m-HfO₂, C_O–W_Hf, -2 charge state, total spin 1, O site with 4 bonds to Hf averaging 2.20 Å, approximate point group C1 by PBEsol on HSE06 geometries => total carbon spin population 0.11 electrons, total hafnium spin population 0.26 electrons, total oxygen spin population 0.43 electrons, total tungsten spin population 1.19 electrons
one Sb interstitial in hydrogenated amorphous silicon carbide, a-SiC:H, at 42% H, charge -1, Fermi level at the gap centre, ⟨lowest-energy site⟩ averaged over the simulation cells by r2SCAN+rVV10 on r2SCAN geometries (remark: not checked against measurements; the glass is a bond-switching model) => heat of solution relative to bulk Sb 2.00 eV, solution energy relative to a free Sb atom -0.79 eV
4H-SiC, S_C–Ti_Si, 4H polytype, charge +1, spin 1/2, on the quasi-cubic site of C and the quasi-cubic site of Si, about Cs symmetry, nucleus: Si with 4 C at 1.83 to 1.91 Å, 3.23 Å from the atom with the most spin, mean of 2 alike by r2SCAN on HSE06 geometries (remark: not fully relaxed; the isotropic part lacks core polarization) => A_iso(²⁹Si) -14.1 MHz, silicon-29 dipolar hyperfine coupling constant (A∥ − A_iso)/2 -1.00 MHz
single free-standing layer of hexagonal BN, one impact of a neutral 35 eV Ar atom, incident along the normal, aimed at a point 0.1 Å from the middle of the widest gap between the top atoms, on a line that passes 1.35 Å from N at the top and 1.38 Å from B at the top, slab at 0 K, depths below the host's highest atom, negative above it by r2SCAN molecular dynamics (remark: one trajectory, not a mean) => slab kinetic energy at 1 fs 0.00 eV, slab kinetic energy at 6 fs 0.00 eV, slab kinetic energy at 11.1 fs 0.04 eV, slab kinetic energy at 16.6 fs 1.15 eV, slab kinetic energy at 19.2 fs 3.15 eV, slab kinetic energy at 26.3 fs 11.19 eV
NiSi2 (Fm-3m), Fe on Si's site, rich limits set by the pure elements or spontaneous vacancies, ignoring other compounds by optB86b-vdW on r2SCAN geometries (remark: not checked against measurements) => solution energy of Fe under Ni-rich conditions, relative to bulk Fe -0.28 eV, solution energy of Fe under Si-rich conditions, relative to bulk Fe 0.21 eV
F₂ on an unpassivated rutile TiO₂(110) surface, coverage 0.87 × 10¹⁴ cm⁻², molecular state by r2SCAN+rVV10 (remark: not checked against measurements; depends on the slab's thickness; at best metastable, as a reacted form is lower in r2SCAN+rVV10) => adsorption energy (negative if bound) -0.33 eV
the gas-phase abstraction Ni(dmap)2 + CH3 → Ni(CH3N(CH3)CHCH(CH3)O)(dmap) + CH4, dmap: 1-dimethylamino-2-propoxide by PBE0-D3(BJ)//ωB97X-D3(BJ) (ωB97X-V for some structures) (remark: the same calculation in ωB97M-V missed its lab check on transition metals' reaction enthalpies; spin-contaminated) => ΔH of reaction at 298 K -67.7 kJ mol⁻¹
amorphous InGaZnO_x (In/Ga/Zn molar ratio 2/1/3), Zn atom (neighbours O at 1.92, 1.98 and 2.01 Å; H at 1.75 Å; nearest metal Zn at 2.68 Å; 1.75 Å from the defect) at an O vacancy holding one H (charge -1; as H on metal; the missing O was bonded to 1 In and 3 Zn; nearest metals Zn at 2.0 Å, Zn at 2.2 Å, In at 2.2 Å, Zn at 2.4 Å and Zn at 3.2 Å) by LAK ΔSCF on r2SCAN geometries (remark: not checked against measurements; a learned potential made the glass; it may ionize in a larger cell; metals trap two of the electrons, and in HSE06 such forms are almost never as stable as charge +1; without the cell's charged background, about 0.2 eV higher per unit of positive charge) => ΔBE(Zn 2p) relative to the Zn mean in the defect-free film -0.05 eV